Relaxed structures from a DFT study of interstitial O near the interface of amorphous HfO2 on amorphous InGaZnO4

They can include metastable forms and reference structures, such as a clean host or a free molecule. Learned potentials proposed many of the starting structures, and made any amorphous part.

A periodic cell (Ga40Hf80In40O321Zn40), relaxed in HSE06:
521
Lattice="11 11 0 -11 11 0 0 0 26.3517" pbc="T T T"
O -4.959 8.427 0.084
O 6.057 8.477 0.137
O -3.109 12.104 0.066
O 7.897 12.165 0.117
In -9.298 9.303 0.247
In 1.714 9.408 0.204
O 4.369 16.739 0.37
O 4.324 5.832 0.452
O -5.819 11.106 0.469
O -7.569 8.29 0.643
O 5.008 11.153 0.563
Ga 0.873 4.303 0.696
Ga 0.805 15.329 0.682
O 3.428 8.412 0.754
O -0.699 16.552 0.805
In -1.352 2.106 0.943
O -0.556 5.676 0.912
In -1.401 13.086 0.933
Zn -5.772 13.035 1.017
Zn 5.12 13.066 0.973
O 0.168 8.074 1.109
O 0.183 18.911 1.136
O -3.378 9.786 1.503
O 7.729 9.857 1.487
O -3.791 5.473 1.61
Zn 6.913 7.457 1.58
Zn -4.015 7.557 1.591
O -3.843 16.406 1.662
In -6.153 9.573 1.796
In -1.311 9.589 1.834
In 4.842 9.649 1.928
In -9.114 12.005 1.903
O 0.641 13.837 1.947
O 1.813 16.389 1.893
In -1.295 20.434 1.875
O 0.716 21.265 1.857
O 0.708 2.778 1.954
O 1.835 5.29 1.974
O 0.89 10.299 1.965
Zn -3.725 11.609 2.087
Zn 7.304 11.685 2.061
In 3.64 17.62 2.125
Ga -2.015 5.533 2.234
In 3.602 6.634 2.226
In 1.829 12.1 2.227
O -7.374 13.144 2.212
O 3.545 13.205 2.224
Ga -2.021 16.493 2.187
Ga 0.573 6.688 2.332
O -2.211 7.477 2.33
O -2.287 18.438 2.308
O -4.435 13.395 2.465
Ga 0.669 17.749 2.511
O -1.769 3.699 2.581
O -1.696 11.719 2.601
O 6.321 13.41 2.56
O -1.846 14.625 2.631
Zn 6.166 15.304 2.744
O -5.655 7.765 2.774
O 5.321 7.789 2.803
O -7.797 10.437 2.794
O 9.21 11.995 2.764
Zn 2.984 3.783 2.907
Zn 2.919 14.896 2.905
Zn -4.827 15.233 2.908
O 1.913 7.682 3.083
O 2.012 18.809 3.121
O 3.117 10.365 3.31
O 5.95 10.89 3.334
O 4.512 15.998 3.329
O -5.161 10.823 3.394
O 4.495 4.937 3.472
O -0.552 5.913 3.622
Ga 1.385 9.346 3.615
Ga -9.327 9.599 3.583
O -0.594 16.91 3.581
Zn -6.761 11.925 3.705
Zn 4.741 12.556 3.74
In 0.129 3.855 3.767
In 0.023 14.803 3.791
O -0.634 9.28 3.901
Zn 8.314 13.496 3.914
O -0.745 20.246 3.931
Zn -2.927 13.541 3.96
O -9.779 11.538 4.102
O 1.036 11.982 4.202
O -3.334 5.962 4.487
In -1.905 7.582 4.512
O 3.611 11.003 4.516
O 1.875 15.16 4.515
O -3.404 16.988 4.548
In -1.955 18.579 4.527
O 2.009 3.991 4.583
In 10.199 11.305 4.612
In -0.901 11.392 4.613
In -5.259 7.086 4.721
In 5.731 7.219 4.772
Ga -4.221 10.326 4.86
Ga 6.812 10.4 4.853
O 3.616 6.864 4.962
O -3.749 8.599 4.965
O 7.226 8.657 5.017
O 3.666 17.698 5.047
O -4.328 14.31 5.111
O -0.736 2.627 5.174
O -2.902 11.665 5.219
O -1.017 13.741 5.211
O 7.119 14.198 5.213
O 8.228 11.554 5.313
O 4.087 13.611 5.288
O -8.906 9.377 5.429
O -7.278 12.638 5.406
O 1.774 9.262 5.458
In 3.61 4.868 5.562
In 3.628 15.651 5.586
Ga -3.642 4.839 5.916
Ga -3.806 15.852 5.939
In 1.957 11.483 5.987
In -8.977 11.551 6.104
Zn -5.627 13.136 6.12
Ga 2.935 8.014 6.176
Zn 5.619 13.341 6.228
Ga 2.986 18.939 6.157
O -5.301 5.552 6.317
O 5.584 5.678 6.333
O 5.932 11.189 6.29
O -5.046 11.032 6.359
O -1.116 7.463 6.458
O -0.136 10.736 6.482
O -1.116 18.47 6.458
O -0.019 21.698 6.515
O -6.269 8.422 6.747
O 4.692 8.508 6.704
Zn 0.298 8.761 6.81
Zn 0.362 19.753 6.783
Ga -0.326 3.027 6.932
Ga -0.413 14.043 6.935
Ga -3.306 11.939 7.1
Ga 7.797 11.96 7.108
O 0.102 4.742 7.421
Ga 4.858 10.2 7.401
O -2.722 15.9 7.429
O 1.774 18.429 7.422
O -2.639 4.905 7.469
O 1.821 7.409 7.482
Ga -6.146 10.083 7.503
O 0.981 12.905 7.528
O 0.023 15.74 7.476
O 1.021 1.887 7.603
O 3.3 4.478 7.572
Ga -1.203 6.067 7.612
O 3.087 10.716 7.609
O 3.24 15.524 7.641
Ga -1.273 17.08 7.604
Zn -5.448 6.902 7.725
O -7.877 10.674 7.729
O -4.56 13.207 7.731
O -1.756 2.155 7.775
Zn 5.501 7.032 7.752
O -1.843 13.148 7.777
O 6.559 13.187 7.843
Zn 1.756 5.578 8.13
O -2.568 10.573 8.083
O 8.467 10.587 8.13
Zn 1.704 16.609 8.115
In -0.631 11.391 8.428
In 10.414 11.37 8.455
O -3.831 7.274 8.71
O 7.148 7.305 8.702
O 0.565 9.53 8.814
In -3.222 14.441 8.933
O 0.573 20.524 8.869
In -3.151 3.443 8.984
O 5.708 10.402 8.99
O -5.271 10.382 9.067
Zn 2.038 13.278 9.083
Zn 2.035 2.236 9.173
Ga 2.354 9.997 9.2
Ga 4.204 4.524 9.265
O 4.484 6.434 9.267
O -0.738 6.66 9.344
In -3.457 9.176 9.283
In 7.517 9.209 9.289
Ga -8.646 9.968 9.281
Ga 4.185 15.527 9.289
O 4.516 17.417 9.292
O -0.791 17.67 9.346
Zn -5.511 12.365 9.464
Zn 5.536 12.366 9.485
O 3.945 13.666 9.538
O -7.067 13.674 9.566
O -7.377 8.882 10.025
O 3.595 8.907 9.983
O -4.913 15.482 10.001
O 6.116 15.46 10.039
O 2.397 5.373 10.124
Ga -0.106 8.328 10.07
Ga -0.135 19.323 10.093
O 2.13 11.472 10.211
O 2.383 16.411 10.151
O -8.841 11.451 10.295
O -3.841 12.954 10.298
O -0.888 0.906 10.413
O -0.923 11.903 10.389
O 7.197 12.947 10.361
Ga 3.132 7.131 10.534
O -1.94 3.955 10.625
In -4.674 6.576 10.558
In 6.305 6.6 10.552
O -1.732 9.007 10.602
O -2.034 14.959 10.623
Ga 3.15 18.126 10.571
O -1.758 20.02 10.625
Ga -1.366 5.691 10.804
Ga -1.408 16.681 10.794
O 1.365 13.754 10.895
O 1.362 2.738 10.958
O 1.379 7.888 11.07
O -4.521 8.759 11.107
O 6.434 8.779 11.086
Ga -6.091 9.828 11.107
Ga 4.86 9.823 11.105
O 1.369 18.903 11.082
O 5.002 11.641 11.294
O -5.964 11.655 11.318
In -2.681 11.676 11.372
In 8.369 11.663 11.41
Zn 0.647 11.625 11.527
In 3.359 12.839 11.526
Ga 1.699 4.392 11.646
O -2.826 6.421 11.622
Zn -10.339 11.612 11.577
In -7.612 12.837 11.582
Ga 1.688 15.393 11.634
O -2.854 17.434 11.622
Zn 6.756 14.332 11.738
Zn -4.232 14.363 11.701
O 0.009 5.221 11.923
O -6.454 6.727 11.9
O 4.524 6.729 11.866
O -0.03 16.189 11.904
O 3.487 14.901 12.142
O 3.478 3.905 12.178
In -1.134 3.246 12.5
In -2.433 8.443 12.54
In -1.162 14.245 12.48
O 0.31 9.965 12.551
In -2.423 19.444 12.563
O 0.273 20.95 12.577
O -6.778 9.406 12.784
O 4.191 9.394 12.786
Ga 4.449 5.227 12.892
O -3.076 13.171 12.897
O 7.95 13.17 12.933
Ga 4.45 16.204 12.895
Ga 1.047 8.331 12.954
O -2.902 10.507 13.011
O 8.078 10.5 13.041
Ga 1.04 19.326 12.962
O -0.221 1.566 13.208
O -0.22 12.578 13.173
O -4.83 15.531 13.153
O 6.177 15.521 13.175
O -8.362 12.016 13.326
O 2.63 12.028 13.29
O -0.618 7.498 13.353
O 1.996 17.7 13.449
O -0.623 18.478 13.353
O 2.003 6.71 13.454
Zn -5.494 8.23 13.474
Zn 5.512 8.276 13.495
O 1.153 3.917 13.605
O 1.172 14.92 13.577
Zn -3.25 5.801 13.726
Zn -3.265 16.8 13.715
O -3.78 7.634 13.837
O 7.212 7.64 13.839
Zn -0.718 10.733 13.929
O -1.615 4.622 14
Zn 10.287 10.726 13.976
O -1.621 15.614 13.992
Hf 0.227 5.741 14.13
Zn -7.726 10.32 14.148
Zn 3.246 10.338 14.136
Hf 0.22 16.725 14.122
Hf 1.438 2.123 14.473
Hf 1.437 13.125 14.453
Hf -3.572 11.978 14.629
Hf 7.435 11.977 14.649
O 4.254 5.53 14.718
O 1.837 8.863 14.744
O 4.246 16.51 14.72
O 1.84 19.857 14.741
O -5.339 13.268 15.089
O 5.665 13.263 15.093
Hf 2.986 7.156 15.266
O -6.29 8.205 15.318
O 4.715 8.219 15.333
Hf 2.981 18.14 15.261
O -2.023 10.899 15.374
O 8.976 10.896 15.406
Hf -5.342 15.246 15.41
Hf 5.667 15.242 15.406
O -10.323 11.321 15.52
O 0.674 11.327 15.499
O -3.66 5.206 15.688
O -4.905 10.839 15.721
O 6.092 10.836 15.733
O -2.556 13.366 15.71
O 8.452 13.368 15.732
O -3.662 16.196 15.666
O 1.649 5.678 15.825
O -8.111 13.623 15.848
O 2.882 13.618 15.837
O 1.641 16.666 15.82
O 0.117 2.795 15.946
O -0.795 6.023 15.916
O 0.108 13.803 15.922
O -0.801 17.017 15.906
O 3.343 10.75 16.044
O -7.644 10.74 16.053
Hf -1.811 4.283 16.2
Hf -1.821 15.279 16.191
Hf -6.47 12.263 16.53
Hf 4.526 12.262 16.53
Hf -0.984 1.167 16.584
Hf -0.987 12.168 16.558
Hf -9.684 9.737 16.713
Hf 1.316 9.748 16.709
Hf -5.158 9.039 16.76
Hf 5.848 9.04 16.78
O 7.522 8.047 16.94
O -3.482 8.054 16.924
O 2.407 7.868 17.137
O -0.186 8.266 17.131
O 2.404 18.86 17.131
O -0.192 19.264 17.13
O -5.609 15.302 17.348
O 5.387 15.292 17.341
Hf 0.604 6.419 17.442
Hf 0.593 17.411 17.434
Hf 1.768 3.357 17.479
Hf 1.765 14.354 17.468
O -0.119 15.341 17.647
O -0.114 4.345 17.654
O -0.507 10.612 17.798
O 10.487 10.605 17.818
O -5.899 7.417 17.906
O 5.101 7.417 17.921
O -2.687 4.617 17.966
O -5.141 12.488 18.043
O 5.854 12.476 18.045
O -2.693 15.628 17.957
Hf -4.251 6.108 18.145
Hf -1.955 8.759 18.123
Hf -1.953 19.758 18.138
Hf -4.255 17.113 18.168
O -1.663 1.972 18.305
O -8.739 10.27 18.347
O 2.265 10.269 18.348
O -1.664 12.979 18.281
O -7.522 13.287 18.26
O 3.475 13.287 18.254
O -5.894 9.935 18.498
O 5.106 9.931 18.514
O -3.033 10.405 18.546
O 2.1 16.15 18.541
O 2.106 5.151 18.552
O 7.961 10.4 18.564
O 1.038 12.985 18.648
O 1.04 1.989 18.66
Hf -7.447 8.509 19
Hf 3.549 8.511 19.013
O -2.867 7.186 19.186
Hf -5.782 14.223 19.162
Hf 5.218 14.216 19.15
O -2.876 18.197 19.213
Hf -1.166 3.765 19.301
O -0.404 6.139 19.319
Hf -1.17 14.766 19.293
O -0.41 17.149 19.313
Hf -1.313 11.411 19.625
Hf 9.676 11.402 19.646
O -5.156 5.295 19.694
O 1.673 7.775 19.684
Hf -4.68 11.26 19.729
Hf 6.314 11.256 19.746
Hf 2.558 11.847 19.68
Hf -8.433 11.85 19.677
O -5.159 16.299 19.715
O 1.674 18.78 19.679
O -1.014 8.977 19.953
O -1.014 19.988 19.969
O -4.158 13.53 20.18
O 6.834 13.506 20.18
Hf 1.378 5.771 20.369
O -6.433 12.286 20.366
O 4.556 12.277 20.369
Hf 1.377 16.772 20.357
O -2.353 4.766 20.54
O -2.359 15.775 20.526
O -6.735 7.602 20.641
O -7.997 9.93 20.603
O 3.005 9.929 20.611
O -10.466 11.175 20.611
O 0.536 11.167 20.6
O -1.279 2.185 20.741
O 0.424 4.037 20.724
O 4.26 7.601 20.662
O -1.263 13.185 20.717
O 0.417 15.046 20.719
O -6.826 14.838 20.806
O 4.173 14.831 20.785
Hf -1.741 6.683 20.895
O -2.888 11.181 20.901
O 8.107 11.174 20.925
Hf -1.745 17.681 20.911
Hf 0.802 9.126 21.019
Hf 0.814 20.128 21.013
O -5.006 9.927 21.414
O 5.992 9.925 21.441
O -8.717 13 21.381
O 2.274 12.996 21.39
Hf 4.658 5.735 21.601
Hf 4.673 16.727 21.577
Hf -3.479 3.555 21.738
O 0.161 7.038 21.736
Hf -3.481 14.586 21.741
O 0.158 18.038 21.734
O -3.084 7.836 21.84
Hf 0.39 2.231 21.86
Hf 0.383 13.247 21.873
O -3.074 18.833 21.879
O 2.539 5.937 21.988
O 2.546 16.942 21.964
Hf -6.808 9.235 22.233
O -4.487 5.225 22.273
Hf 4.187 9.237 22.254
Hf -6.872 13.337 22.326
Hf 4.127 13.338 22.318
O -4.511 16.234 22.301
Hf -3.099 9.782 22.36
Hf 7.903 9.781 22.392
O 2.076 8.703 22.592
O -0.942 9.56 22.557
O 2.078 19.698 22.587
O -0.942 20.57 22.578
O -2.049 5.652 22.845
O -6.936 11.232 22.83
O -2.076 16.618 22.847
O 4.064 11.238 22.852
O 6.169 13.432 22.907
O -4.829 13.457 22.9
O -5.915 7.406 23.061
O 5.08 7.413 23.095
O -2.258 2.876 23.205
O 4.134 4.293 23.233
O -2.234 13.856 23.168
O 4.148 15.294 23.193
O 0.605 0.817 23.448
Hf 1.534 6.981 23.438
Hf 1.529 17.971 23.424
O 0.413 3.389 23.515
Hf -3.747 6.751 23.541
O 0.582 11.826 23.459
O 0.427 14.397 23.516
Hf -3.776 17.747 23.568
O -2.498 11.14 23.997
O -3.761 8.799 24.087
O 7.224 8.797 24.112
O 8.505 11.124 24.052
Hf -1.303 4.426 24.293
O -7.77 13.082 24.278
O 3.263 13.136 24.3
Hf -1.291 15.393 24.285
Hf -0.614 10.418 24.355
Hf 10.411 10.409 24.367
O -7.035 9.277 24.477
O 3.942 9.288 24.51
Hf -3.624 12.971 24.52
O 0.096 6.036 24.58
O -4.888 11.347 24.586
Hf 7.342 13.012 24.574
O 0.086 17.017 24.557
O 2.948 6.404 24.711
O 6.118 11.353 24.703
O 2.948 17.349 24.668
O -5.105 5.892 24.844
O 5.854 5.897 24.916
O 0.607 8.652 24.874
Hf -6.886 11.241 24.863
Hf 4.109 11.258 24.885
O 0.629 19.626 24.889
Hf 1.202 2.069 24.981
Hf 1.204 13.021 25.031
Hf 3.987 4.43 25.189
O -2.499 6.427 25.235
Hf 3.942 15.367 25.151
O -2.54 17.433 25.235
Hf -6.421 7.435 25.277
Hf 4.571 7.489 25.359
O -2.831 14.661 25.441
O -2.817 3.693 25.473
Hf -0.838 7.312 25.829
Hf -3.745 10.044 25.773
Hf 7.331 10.031 25.792
O 5.524 14.141 25.776
O -5.51 14.162 25.821
Hf -0.848 18.25 25.836
O -0.194 0.811 25.916
O -0.297 3.364 25.92
O -1.718 9.272 25.878
O -0.205 11.731 25.949
O -0.318 14.277 25.895
O -1.67 20.236 25.864
O 2.25 3.697 25.974
O 2.343 11.387 26.041
O 2.2 14.704 25.977
O -8.627 11.36 26.123
Zn -4.192 4.85 26.182
Zn -4.182 15.796 26.215
